Computed values

compound & symmetry & case & method & remark & result \\
\hline
TiPd2O6 & P-31m & - & AK13 & doubtful & hole effective mass (harmonic mean over directions) 2.086 m_e \\
GePtO4 & I4_1md, #109 & - & PBEsol & doubtful & static ε_r 13.5 \\
Ag3NbS2TeSe & Cm, #8 & +2% (001) biaxial strain & WC & - & theoretical band gap E_g 1.22 eV \\
Na2ZrAs2 & P-3m1, #164 & - & PET-OMat-S (machine-learned potential) & without LO-TO splitting & highest optical phonon frequency at Γ 210 cm^-1 \\